Computed values

We ran PBEsol on BeMgSe2 in P-4m2 and found that its highest phonon frequency at q = 0 for the cell used in the calculation is 508.8 cm^-1. When AlF9Sc2 in P-3m1 is calculated with r²SCAN, the highest phonon frequency at q = 0 for the cell used in the calculation is 698.8 cm^-1 and the mixing energy relative to AlF3 and ScF3 in the Pm-3m structure is -0.614 meV atom⁻¹. When GeSb3 in R-3m is calculated with HSEsol, the highest phonon frequency at q = 0 for the cell used in the calculation is 170.8 cm^-1. When ordered PtAl0.25Ga0.75 in Im-3m is calculated with PET-OMat-S (machine-learned potential), the highest phonon frequency at q = 0 for the cell used in the calculation is 218.5 cm^-1. We ran r2SCAN+rVV10 on BP in Fmm2 and found that its highest phonon frequency at q = 0 for the cell used in the calculation is 980.6 cm^-1. We ran HSE06 on lithium niobate-type GeO3Zn and found that its highest phonon frequency at q = 0 for the cell used in the calculation is 767.9 cm^-1. When ordered ZnS0.5Se0.5 in Cm is calculated with r²SCAN, the highest phonon frequency at q = 0 for the cell used in the calculation is 308.3 cm^-1. We ran PBEsol on GeO8TiZr2 in Pmmm and found that its highest phonon frequency at q = 0 for the cell used in the calculation is 847.2 cm^-1. We ran r²SCAN on Ga2S2Se in Cm and found that its highest phonon frequency at q = 0 for the cell used in the calculation is 421.5 cm^-1 and its mixing energy relative to Ga2S3 and Ga2Se3 in the Cm structure is 4.256 meV atom⁻¹. When CuGa2LiS3Se in P1 is calculated with HSE06, the highest phonon frequency at q = 0 for the cell used in the calculation is 389.7 cm^-1 and the mixing energy relative to LiCuGa2Se4 and LiCuGa2S4 in the I-4 structure is 4.293 meV atom⁻¹. We ran PBEsol on O3SSi2 in C2 and found that its highest phonon frequency at q = 0 for the cell used in the calculation is 1048 cm^-1 and its mixing energy relative to SiS2 and SiO2 in the I-42d structure is 62.68 meV atom⁻¹. When Au2PbSb2 in C2/m is calculated with PET-OMAD-S (machine-learned potential), the highest phonon frequency at q = 0 for the cell used in the calculation is 130.8 cm^-1. When Cu3Au-type HfPt3 is calculated with PET-OMAD-S (machine-learned potential), the highest phonon frequency at q = 0 for the cell used in the calculation is 173.3 cm^-1. We ran r²SCAN on BaO3Zr in R-3 and found that its highest phonon frequency at q = 0 for the cell used in the calculation is 649.2 cm^-1. We ran PET-MAD-S 1.6+D3(BJ) (machine-learned potential) on Ba2P2Zn in Ibam and found that its highest phonon frequency at q = 0 for the cell used in the calculation is 289.2 cm^-1. When K2Na2OSe in P4mm is calculated with HSE06, the highest phonon frequency at q = 0 for the cell used in the calculation is 283.9 cm^-1. We ran r²SCAN on Ir3Mo in Pm-3m and found that its highest phonon frequency at q = 0 for the cell used in the calculation is 192.5 cm^-1, its VRH Poisson's ratio is 0.242, its vL (polycrystal) is 5.863 km s⁻¹, its speed of sound (shear waves, polycrystal) is 3.420 km s⁻¹ and its θD from the mean sound velocity is 463.2 K. We ran PBEsol on Ge2O7Y2 in C2/m and found that its highest phonon frequency at q = 0 for the cell used in the calculation is 933.6 cm^-1. We ran HSE06 on Be4OS3 in Amm2 and found that its highest phonon frequency at q = 0 for the cell used in the calculation is 720.0 cm^-1. When Li3TlI4 in Cmmm is calculated with r2SCAN+D3(BJ), the highest phonon frequency at q = 0 for the cell used in the calculation is 246.4 cm^-1. We ran PBEsol on Cu2S2SiTe in Cc and found that its highest phonon frequency at q = 0 for the cell used in the calculation is 471.3 cm^-1 and its mixing energy relative to Cu2SiS3 and Cu2SiTe3 in the Imm2 structure is 57.24 meV atom⁻¹. When BiH2S4Sb in Cm is calculated with rVV10, the highest phonon frequency at q = 0 for the cell used in the calculation is 2501 cm^-1. When Cd2HgMgTe4 in P-42m is calculated with optB86b-vdW, the highest phonon frequency at q = 0 for the cell used in the calculation is 245.7 cm^-1 and the mixing energy relative to MgCd3Te4 and MgHg3Te4 in the P-43m structure is 1.472 meV atom⁻¹. When BaCaF8Sn in Cm is calculated with r2SCAN+D3(BJ)-ATM, the highest phonon frequency at q = 0 for the cell used in the calculation is 607.2 cm^-1 and the mixing energy relative to Ca2SnF8 and Ba2SnF8 in the C2/m structure is 20.58 meV atom⁻¹. We ran rVV10 on Mg2MoSe8W in C2 and found that its highest phonon frequency at q = 0 for the cell used in the calculation is 310.3 cm^-1. We ran PET-OMat-S (machine-learned potential) on CoGeTa4 in I422 and found that its highest phonon frequency at q = 0 for the cell used in the calculation is 275.5 cm^-1. When LaO6Y3 in Cm is calculated with r²SCAN, the highest phonon frequency at q = 0 for the cell used in the calculation is 590.5 cm^-1 and the mixing energy relative to La2O3 and Y2O3 in the P-3m1 structure is 18.97 meV atom⁻¹. We ran PBE0+SOC on FLuS in P4/nmm and found that its highest phonon frequency at q = 0 for the cell used in the calculation is 386.4 cm^-1. We ran r²SCAN on CoNiPtSc3 in I4/mmm (remark: doubtful) and found that its highest phonon frequency at q = 0 for the cell used in the calculation is 287.2 cm^-1 and its mixing energy relative to Sc3CoNi2 and Sc3CoPt2 in the P4/mmm structure is -12.12 meV atom⁻¹. When GeLu2S2Si in P-4m2 is calculated with MACE-MPA-0 (machine-learned potential), the highest phonon frequency at q = 0 for the cell used in the calculation is 286.5 cm^-1 and the mixing energy relative to LuGeS and LuSiS in the P4/nmm structure is -0.842 meV atom⁻¹. When Co2Ge2NbTa in P-4m2 is calculated with PET-OMat-S (machine-learned potential), the highest phonon frequency at q = 0 for the cell used in the calculation is 290.0 cm^-1. When Al2O6SnSr in R3 is calculated with r²SCAN, the highest phonon frequency at q = 0 for the cell used in the calculation is 753.1 cm^-1.